DFT results

AgSbOSe (P4/nmm); r2SCAN shifted to the HSE06 gap; computed excess of the optical onset over the energy gap: 0.71 eV; absorption threshold for vertical transitions at α = 10 μm⁻¹: 1.72 eV; direct absorption coefficient at 589 nm: 18 per μm; photovoltaic efficiency limit of a 0.5 μm film from direct optical transitions: 11.7 %
Cs₃Pb₂PaO₆ (P3̄m1); r2SCAN shifted to the HSE06 gap; absorption threshold for vertical transitions at α = 1 μm⁻¹: 3.74 eV; computed excess of the optical onset over the energy gap: 0.05 eV; absorption threshold for vertical transitions at α = 10 μm⁻¹: 3.97 eV; direct absorption coefficient at 589 nm: 0.00 per μm; photovoltaic efficiency limit of a 0.5 μm film from direct optical transitions: 0.4 %
Hf₂AgZn₃ (Fmmm); r2SCAN; L* value: 79; CIELAB a*: 1; b*: 9; C* value in CIELAB color space: 9
Ti2ZnN (R-3m); r2SCAN; average Bader volume per Ti atom: 10.0 Å³; average Bader volume per Zn atom: 20.4 Å³; average Bader volume per N atom: 11.2 Å³
CeHg₂I₈ (C2/m); r2SCAN+rVV10; centroid of the occupied I 5p PDOS (E_VBM = 0): -1.59 eV
LiPbUCl6 (P-31c); r2SCAN+U; effective mass of conduction electrons within the a–b plane: 1.7 mₑ; electron effective mass along [001]: 1.5 mₑ
Sc₄Hf₃TaN₈ (R3̄m); r2SCAN; average volume per atom: 11 Å3/atom
RhCuSn₄ (I4/mcm); r2SCAN; number of electrons in occupied 5p states per Sn atom: 2.6; tin 5p band centre (filled states only, Fermi level at zero): -3.93 eV
La₂Nb₂N₅ (C2/m); r2SCAN; σ_abs/V for a small spherical nanoparticle in water at λ = 400–700 nm: 6.8 μm²/μm³; σ_abs/V for a small spherical nanoparticle in water at λ = 700–1350 nm: 6.0 μm²/μm³
LaCu11Ga (C2/m); r2SCAN; unscreened Drude plasma energy: 4.36 eV; minimum Drude plasma frequency over polarization directions: 3.59 eV; ħω of the lowest plasmon: 12.41 eV; LSPR quality factor −ε′/ε″ (λ = 633 nm): 0.81; fraction of incident sunlight absorbed by an opaque specimen: 30 %; luminous transmittance T_lum for a 10 nm thin film: 30 %
Sr₂Au₃Ga₆ (P6̄2m); r2SCAN; average volume per atom: 21 Å3/atom
Ba₃NiGe₂O₈ (P3̄m1); r2SCAN+U; average volume per atom: 15 Å3/atom